Formula & System & Functional & Remark & Adsorption energy before reaction (negative if bound) [eV] & Reaction energy (from the separated reactants to the product) [eV] \\
\hline
amorphous SiO2 with 1.4 free OH per nm² & ligand transfer O* + SiF4 → O-SiF3* + F*, which hands F to a top Si atom (originally bonded to 4 O), 1.45 nm² cell & RPBE//r²SCAN+rVV10 & not checked against measurements; one patch of a glass that a learned potential made; the site is in a strained three-membered ring; the surface is metastable, as it has a lower form & 0.38 & -0.96 \\